Computed values

Q: What does PET-OMat-S (machine-learned potential) give for LaPtNiSn (space group R3m)?
A: The wavenumber of the lowest-lying optical phonon at the Brillouin zone centre (negative if imaginary) is 71.85 1/cm.

Task: estimate the evGW0@r²SCAN result for InVO4 (space group Cmcm).
Answer: calculated Eg (direct) 5.970 eV